DFT results

With PBEsol on HSE06 geometries, we obtain for the mean line of the regular O atoms inside the amorphous Al2O3 in a stack of Al₂O₃ on (110) In₀.₅Ga₀.₅As (remark: one small model of the interface; the alloy is an ordered stand-in) a standard deviation over atoms of the initial-state O 1s shift of 0.51 eV. With PBEsol on r²SCAN geometries, we obtain for the mean line of the regular O atoms 3 to 5.5 Å from the metal in the orthorhombic Hf0.5Zr0.5O2 in a stack of o-phase Hf₀.₅Zr₀.₅O₂ MIM stack (TiN(111) electrodes, O excess of 5.6 atoms nm⁻²) (remark: one small model of the interface; the oxide has a head-to-head domain wall) a standard deviation over atoms of the initial-state O 1s shift of 0.37 eV. With PBEsol on HSE06 geometries, we obtain for the mean line of the regular O atoms inside the amorphous SiO2 on the channel's lower face in a stack of HfO2/SiO2 on Si(001) (remark: one small model of the interface) a standard deviation over atoms of the initial-state O 1s shift of 0.33 eV. Calculations on the 96 O atoms in low-density amorphous structure of InGaZnO₄ at 5.24 grams per cubic centimetre (non-defective cell, melt-quench realization 2) with r²SCAN (remark: not checked against measurements; a learned potential made the glass) yield a standard deviation over atoms of the initial-state O 1s shift of 0.33 eV, a lowest initial-state O 1s binding-energy shift (relative to their mean) of -0.81 eV and a highest initial-state O 1s binding-energy shift (relative to their mean) of 0.97 eV. With r²SCAN, we obtain for the 84 O atoms in amorphous phase of In-Ga-Zn-O with 1:3:6 cation stoichiometry (non-defective cell, melt-quench realization 4) (remark: not checked against measurements; a learned potential made the glass) a standard deviation over atoms of the initial-state O 1s shift of 0.39 eV, a lowest initial-state O 1s binding-energy shift (relative to their mean) of -0.69 eV and a highest initial-state O 1s binding-energy shift (relative to their mean) of 0.88 eV. Calculations on the mean line of the regular O atoms inside the amorphous Hf0.5Zr0.5O2 in a stack of Hf0.5Zr0.5O2/SiO2 on Si(001) with PBEsol on HSE06 geometries (remark: one small model of the interface) yield a standard deviation over atoms of the initial-state O 1s shift of 0.22 eV. With PBEsol on HSE06 geometries, we obtain for the mean line of the regular O atoms inside the amorphous HfO2 in a stack of bilayer of a-HfO₂ on top of a-SiO₂ (remark: one small model of the interface) a standard deviation over atoms of the initial-state O 1s shift of 0.28 eV. With r²SCAN, we obtain for the 108 O atoms in a-In-Ga-O (cation ratio In:Ga = 2:1) (non-defective cell, melt-quench realization 1) (remark: not checked against measurements; a learned potential made the glass) a standard deviation over atoms of the initial-state O 1s shift of 0.33 eV, a lowest initial-state O 1s binding-energy shift (relative to their mean) of -0.84 eV and a highest initial-state O 1s binding-energy shift (relative to their mean) of 1.00 eV.